DFT results

PBE0-D3(BJ) run on gas-phase reaction ZrCl4(PMe3) → ZrCl4 + PMe3 (remark: not checked against measurements) finished: bond dissociation enthalpy at 298 K = 105.1 kJ mol⁻¹, entropy change of the reaction at 298 K and 1 bar = 157 J/(mol K)